| Compound | Symmetry | System | Functional | Remark | Result |
|---|---|---|---|---|---|
| Sr₃Cr₂O₆ | I4/mmm | - | the RPA on the spins' coupling (on r2SCAN+U's orbitals) | too small to rank the orders | FM stabilisation energy in the random-phase approximation (RPA) -1 meV per magnetic atom |
| Fe₂Ge₂O₃Cl₈ | P3̄ | - | the RPA on the spins' coupling (on r2SCAN+U's orbitals) | - | FM stabilisation energy in the random-phase approximation (RPA) -399 meV per magnetic atom; exchange coupling J through a single anion (RPA) -133.2 meV |
| AlCr₇O₁₂ | R3 | - | the RPA on the spins' coupling (on r2SCAN+U's orbitals) | - | FM stabilisation energy in the random-phase approximation (RPA) -49 meV per magnetic atom |
| BiMo₂O₇(O₃) | P2₁/m | - | RPA, on the try's structure | too small to rank the orders | FM stabilisation energy in the random-phase approximation (RPA) 0.0 meV per magnetic atom |
| Ca3Co3Fe2O12 | Ia-3d | - | the RPA on the spins' coupling (on r2SCAN+U's orbitals) | - | FM stabilisation energy in the random-phase approximation (RPA) -413 meV per magnetic atom; exchange coupling J through a single anion (RPA) -86.0 meV |
| CaCuO₂ | Cmcm | - | the RPA on the spins' coupling (on r2SCAN+U's orbitals) | - | FM stabilisation energy in the random-phase approximation (RPA) -134 meV per magnetic atom |
| Ba₂Fe₃O₆(O₂) | I4̄2m | - | the RPA on the spins' coupling (on r2SCAN+U's orbitals) | - | FM stabilisation energy in the random-phase approximation (RPA) -340 meV per magnetic atom; exchange coupling J through a single anion (RPA) -85.1 meV |
| NaMn₂NS | P4mm | - | the RPA on the spins' coupling (on r2SCAN+U's orbitals) | - | FM stabilisation energy in the random-phase approximation (RPA) -415 meV per magnetic atom |
| Mn3Fe9O16 | P2 | - | the RPA on the spins' coupling (on r2SCAN+U's orbitals) | - | FM stabilisation energy in the random-phase approximation (RPA) -241 meV per magnetic atom |
| Re(NH₃)₂O(OH)₂·2H₂O | P2₁/c | - | the RPA on the spins' coupling (on r2SCAN+U's orbitals) | - | FM stabilisation energy in the random-phase approximation (RPA) -578 meV per magnetic atom; exchange coupling J through a single anion (RPA) -288.9 meV |
| CsLiMn₂P₂ | P4/nmm | u: 6.0 | the RPA on the spins' coupling (on r2SCAN+U's orbitals) | - | FM stabilisation energy in the random-phase approximation (RPA) -342 meV per magnetic atom |
| La₂CuGaO₆ | R32 | - | the RPA on the spins' coupling (on r2SCAN+U's orbitals) | - | FM stabilisation energy in the random-phase approximation (RPA) -307 meV per magnetic atom; exchange coupling J through a single anion (RPA) -102.4 meV |
| Cr2Ru2O11 | R-3c | - | the RPA on the spins' coupling (on r2SCAN+U's orbitals) | - | FM stabilisation energy in the random-phase approximation (RPA) -381 meV per magnetic atom; exchange coupling J through a single anion (RPA) -127.0 meV |
| CsFeO2 | P212121 | - | the RPA on the spins' coupling (on r2SCAN+U's orbitals) | - | FM stabilisation energy in the random-phase approximation (RPA) -344 meV per magnetic atom; exchange coupling J through a single anion (RPA) -85.9 meV |
| Li6Mn2ON2S | R3m | - | the RPA on the spins' coupling (on r2SCAN+U's orbitals) | - | FM stabilisation energy in the random-phase approximation (RPA) -665 meV per magnetic atom |
| CrVO₅ | P4/n | - | the RPA on the spins' coupling (on r2SCAN+U's orbitals) | - | FM stabilisation energy in the random-phase approximation (RPA) -30 meV per magnetic atom |
| Fe₂Sc₂OF₁₀ | Fmmm | - | the RPA on the spins' coupling (on r2SCAN+U's orbitals) | - | FM stabilisation energy in the random-phase approximation (RPA) -246 meV per magnetic atom |
| vanadium phosphorus trisulfide (VPS₃) | Pnnm | - | the RPA on the spins' coupling (on r2SCAN+U's orbitals) | - | FM stabilisation energy in the random-phase approximation (RPA) -99 meV per magnetic atom |
| Al₃CrO₆ | R32 | - | the RPA on the spins' coupling (on r2SCAN+U's orbitals) | - | FM stabilisation energy in the random-phase approximation (RPA) -88 meV per magnetic atom |
| SrLaFeTcO6 | P4/mmm | - | the RPA on the spins' coupling (on r2SCAN+U's orbitals) | - | FM stabilisation energy in the random-phase approximation (RPA) -292 meV per magnetic atom |
| manganous ferrite (MnFe₂O₄) | Pm | - | the RPA on the spins' coupling (on r2SCAN+U's orbitals) | - | FM stabilisation energy in the random-phase approximation (RPA) -181 meV per magnetic atom |
| CuOsO₃ | C2/m | - | the RPA on the spins' coupling (on r2SCAN+U's orbitals) | - | FM stabilisation energy in the random-phase approximation (RPA) -301 meV per magnetic atom |
| Fe2OCl4 | Cmc21 | - | the RPA on the spins' coupling (on r2SCAN+U's orbitals) | - | FM stabilisation energy in the random-phase approximation (RPA) -230 meV per magnetic atom; exchange coupling J through a single anion (RPA) -230.5 meV |
| iron sesquioxide (Fe₂O₃) | Cmc2₁ | - | the RPA on the spins' coupling (on r2SCAN+U's orbitals) | - | FM stabilisation energy in the random-phase approximation (RPA) -348 meV per magnetic atom |
| MnC₆O₂N₁₀H₈ | Aea2 | - | the RPA on the spins' coupling (on r2SCAN+U's orbitals) | - | FM stabilisation energy in the random-phase approximation (RPA) -2 meV per magnetic atom |
| La₂FeAlO₆ | R3̄ | - | the RPA on the spins' coupling (on r2SCAN+U's orbitals) | - | FM stabilisation energy in the random-phase approximation (RPA) -9 meV per magnetic atom |
| LiV₂OF₇ | C2/m | - | the RPA on the spins' coupling (on r2SCAN+U's orbitals) | - | FM stabilisation energy in the random-phase approximation (RPA) -59 meV per magnetic atom |
| NiCo₅O₁₂ | C2/m | - | the RPA on the spins' coupling (on r2SCAN+U's orbitals) | - | FM stabilisation energy in the random-phase approximation (RPA) -55 meV per magnetic atom |
| Mn₂SiTe₄ | Pccm | - | the RPA on the spins' coupling (on r2SCAN+U's orbitals) | - | FM stabilisation energy in the random-phase approximation (RPA) -230 meV per magnetic atom |
| Cu₃Cr₂F₁₇ | C2/m | - | the RPA on the spins' coupling (on r2SCAN+U's orbitals) | - | FM stabilisation energy in the random-phase approximation (RPA) -86 meV per magnetic atom; energy gain of the best antiparallel spin arrangement over parallel alignment in the random phase approximation 86 meV per magnetic atom |
| MnNH·NH₃ | P2₁/c | - | the RPA on the spins' coupling (on r2SCAN+U's orbitals) | - | FM stabilisation energy in the random-phase approximation (RPA) -737 meV per magnetic atom |
| Ni₇Fe₂₂O₄₀ | P1̄ | - | the RPA on the spins' coupling (on r2SCAN+U's orbitals) | - | FM stabilisation energy in the random-phase approximation (RPA) -185 meV per magnetic atom |